Computed values

According to r2SCAN+rVV10, Cs4In4O7 (space group C2) has a magnetic moment per atom of 0.00 Bohr magnetons per atom.